Simulation summary

SnInAg₃AuNi₆ [P3m1] by LAK (remark: doubtful: it includes the strain energy of another functional's geometry) -> formation energy from the elements 0.18 eV/atom
GaScO₃ [R3̄] by MACE-MPA-0+D3(BJ) (machine-learned potential) -> formation energy from the elements -2.81 eV/atom
InSnAgSe₃ [Cmcm] by r²SCAN -> formation energy from the elements -0.45 eV/atom
PbIr₂Ge [Pmc2₁] by r²SCAN-L (remark: doubtful: it includes the strain energy of another functional's geometry) -> formation energy from the elements 0.06 eV/atom
CaAgAs [P-62m] by MACE-MPA-0+D3(BJ) (machine-learned potential) -> formation energy from the elements -0.82 eV/atom
Ba3Os2RuRh3P6 [F222] by GGA-PBEsol -> formation energy from the elements -0.96 eV/atom
Zr₂AsN [P4/mmm] by PET-OMat-S (machine-learned potential) -> formation energy from the elements -0.91 eV/atom
CoIr2Cu3Al3 [Fmm2] by PET-OMat-S (machine-learned potential) -> formation energy from the elements -0.35 eV/atom
Sn₄Cu₄Pd₃Ni₅ [Pmmm] by HSE -> formation energy from the elements -0.22 eV/atom
Al₂GaInB₂As₆ [Pm] by PET-OMat-S (machine-learned potential) -> formation energy from the elements -0.08 eV/atom
TiSnS3Se [Pm], sheet, 1 layer by r²SCAN+D3(BJ) -> formation energy from the elements -0.92 eV/atom
Zr₂Hf₂CN [Cmmm] by GGA-PBEsol -> formation energy from the elements -1.02 eV/atom
InAl3As3Sb [R3m] by r²SCAN -> formation energy from the elements -0.44 eV/atom
CoRh₅ [P3̄m1] by r²SCAN+rVV10 (remark: doubtful: it includes the strain energy of another functional's geometry) -> formation energy from the elements 0.03 eV/atom
HfZr3Ti4Pd4 [I4mm] by PET-OMat-S (machine-learned potential) -> formation energy from the elements -0.46 eV/atom
Zn₂Cd₂Mg₂Se₅S [C2] by PET-OMat-S (machine-learned potential) -> formation energy from the elements -0.87 eV/atom
Rb2TeCl4I2 [I4/m] by DFT-LDA -> formation energy from the elements -1.59 eV/atom
Ge₁₀SnSi₃C₂ [Cm] by r²SCAN -> formation energy from the elements 0.30 eV/atom
VSnS2Se2 [P2/m], sheet, 1 layer by rev-vdW-DF2 -> formation energy from the elements -0.47 eV/atom
Pd₄Pt₂Y₂B [I4/mmm] by DFT-LDA (remark: doubtful: it includes the strain energy of another functional's geometry) -> formation energy from the elements -0.92 eV/atom
RuLaBa₂S₆ [Fm3̄m] by HSE (remark: not the ground state; doubtful: it includes the strain energy of another functional's geometry) -> formation energy from the elements -1.44 eV/atom
BiIn₆Sb₂Se₃ [C2/m] by HSE -> formation energy from the elements -0.27 eV/atom
Cu₄PtIr₃ [C2/m] by GGA-PBEsol -> formation energy from the elements 0.17 eV/atom
ordered Sn₀.₁₂₅Si₀.₈₇₅C [R3m] by SevenNet-0 (machine-learned potential) -> formation energy from the elements -0.07 eV/atom